Simulation summary

Mo2NP (space group P-6m2) was studied in LDA, where its ΔE$_{f}$ equals -0.6 eV per atom. Within LDA, tetragonal In$_{2}$AlAsSb$_{2}$ (space group I$\bar{4}$m2, tetragonal) is found to have a ΔE$_{f}$ of -0.2 eV per atom.